Computed values

compound, space group, case, method, remark, result
In3GaAlN5, R3m, "Pb substituting for Ga, 1 in 4", revTPSS, "doubtful: the moment doesn't fit the electron count, so bands are partly filled on this k-mesh", net spin moment of the cell 0.556 μB; largest spin moment on one atom 0.069 μB
SrMn₂As₂, P-3m1, "neutral As vacancy, -1.6% biaxial strain in the (0001) plane of the ordered structure, 30-atom supercell", rSCAN, -, net spin moment of the cell 0.352 μB; largest spin moment on one atom 4.131 μB
Ba₂SrHf₃O₉, P2/m, "neutral Ba vacancy, 30-atom host supercell", PBEsol, "doubtful: the moment doesn't fit the electron count, so bands are partly filled on this k-mesh", net spin moment of the cell 0.893 μB; largest spin moment on one atom 0.064 μB
SiGeN₂O, P2₁, "As replacing O, 25% As-doped", AM05, -, net spin moment of the cell 1 μB; largest spin moment on one atom 0.309 μB
LiGdSe₂, R-3m, "neutral Li vacancy, 28-atom host supercell", PBEsol, -, net spin moment of the cell 48 μB; largest spin moment on one atom 6.894 μB
Sn2GeSiO8, Pmmm, "Bi substituting for Sn (site 2 of 2), 1 in 8", PBE, doubtful, net spin moment of the cell 0.174 μB; largest spin moment on one atom 0.034 μB
BN, -, "Ge substituting for B in a sheet, 1 in 16", PBE, -, net spin moment of the cell 1 μB; largest spin moment on one atom 0.178 μB
SnO₂, I-42d, "neutral Sn vacancy, 24-atom host supercell", PBE, -, net spin moment of the cell 3.999 μB; largest spin moment on one atom 0.810 μB
AlNbO4, I-4m2, "neutral Al-on-Nb antisite, 30-atom cell", BLYP, -, net spin moment of the cell 1.999 μB; largest spin moment on one atom 0.516 μB
hexagonal LaCl₃, P6₃/m, "neutral La vacancy, 24-atom host supercell", r²SCAN, -, net spin moment of the cell 3 μB; largest spin moment on one atom 0.326 μB
luzonite-type InGa₃As₄, -, "neutral native As interstitial, 32-atom host supercell", LDA, "doubtful: the moment doesn't fit the electron count, so bands are partly filled on this k-mesh", net spin moment of the cell 0.823 μB; largest spin moment on one atom 0.255 μB
Cd₃Se₂Te, P3m1, "Sb replacing Se (site 1 of 4), 25% Sb-doped", PBEsol, doubtful, net spin moment of the cell 0.164 μB; largest spin moment on one atom 0.056 μB
demicheleite-(I) (BiSI), -, "P replacing S, site fraction 1/8", LDA, -, net spin moment of the cell 0.999 μB; largest spin moment on one atom 0.540 μB
LiCl, R-3m, "S replacing Cl, doped with 6.25% sulfur and biaxially strained by +1% in the (111) plane", PBEsol, -, net spin moment of the cell 1 μB; largest spin moment on one atom 0.534 μB
RuAsP, Pmn2₁, "Re replacing Ru, site fraction 1/8", LAK, doubtful, net spin moment of the cell 1 μB
wolframite-type InNbO₄, -, "neutral In vacancy, 24-atom host supercell", mBJ, -, net spin moment of the cell 3 μB; largest spin moment on one atom 1.321 μB
α-Na₂MoO₄, -, "Ta replacing Mo, site fraction 1/8", PBEsol, -, net spin moment of the cell 1 μB; largest spin moment on one atom 0.179 μB
KLiSe, P4/nmm, "Cd substituting for Li, 1 in 16", LDA, doubtful, net spin moment of the cell 0.000 μB; largest spin moment on one atom 0.000 μB
GeSi2N4, P21/m, "neutral Ge vacancy, 28-atom cell", LDA, "doubtful: the moment doesn't fit the electron count, so bands are partly filled on this k-mesh", net spin moment of the cell 3.595 μB; largest spin moment on one atom 0.583 μB
Ti2N2O, Cc, "C substituting for N (site 1 of 2), 25% C", PBEsol, -, net spin moment of the cell 0.965 μB; largest spin moment on one atom 0.255 μB
MnNiCl₄, Cmmm, "Ga replacing Ni, site fraction 1/4", PBE, "doubtful: the moment doesn't fit the electron count, so bands are partly filled on this k-mesh", net spin moment of the cell 14.85 μB; largest spin moment on one atom 4.361 μB
SiGe, R-3m, "neutral Ge vacancy, 52-atom cell", AM05, -, net spin moment of the cell 0.004 μB; largest spin moment on one atom 0.000 μB
HgMnTe₂, P-4m2, "In replacing Hg, site fraction 1/8", HSEsol, -, net spin moment of the cell 1 μB; largest spin moment on one atom 4.391 μB
dolomite-type SrB₂SnO₆, R-3, "In replacing Sn, site fraction 1/4", PBE, -, net spin moment of the cell 1 μB; largest spin moment on one atom 0.054 μB
B3 TiC, -, "N replacing C, 25% N-doped", LDA, doubtful, net spin moment of the cell 0.000 μB; largest spin moment on one atom 0.000 μB
CdZn5S3Se3, P3m1, "Sb substituting for S (site 2 of 3), 1 in 9", PBE, "doubtful: the moment doesn't fit the electron count, so bands are partly filled on this k-mesh", net spin moment of the cell 0.556 μB; largest spin moment on one atom 0.245 μB
high-temperature tetragonal NbPO₅, -, "neutral Nb vacancy, 28-atom host supercell", PBEsol, -, net spin moment of the cell 5 μB; largest spin moment on one atom 1.239 μB
CaC2-type SrC₂, -, "Y replacing Sr, site fraction 1/8", r²SCAN, "doubtful: the moment doesn't fit the electron count, so bands are partly filled on this k-mesh", net spin moment of the cell 0.548 μB; largest spin moment on one atom 0.039 μB
Ga₂AlN₃, Cm, "neutral Ga vacancy (site 1 of 4), 24-atom host supercell", PBEsol, -, net spin moment of the cell 2.991 μB; largest spin moment on one atom 0.482 μB
perovskite KMgF₃, Pm-3m, "Cu replacing Mg, 12.5% Cu-doped", r²SCAN, -, net spin moment of the cell 1 μB; largest spin moment on one atom 0.796 μB
baddeleyite-type HfO₂, -, "Y replacing Hf, 25% Y-doped", HSE06, doubtful, net spin moment of the cell 1 μB; largest spin moment on one atom 0.347 μB
Li₂AgCl₃, Immm, "neutral native Cl interstitial, 30-atom host supercell", PBE, doubtful, net spin moment of the cell 1 μB; largest spin moment on one atom 0.157 μB